Simulation summary

Crystal  Symmetry  Theory  Mean spin polarisation of the phonon-limited current [%]  Phonon-limited current spin polarization P, maximized over direction [%]  Magnitude of the mean phonon-limited current spin polarization [%]  Phonon-limited resistivity along the most conductive direction at 300 K [μΩ·cm]
FeCo2  P4/mmm  DFT (PBEsol)  96  96  96  3.20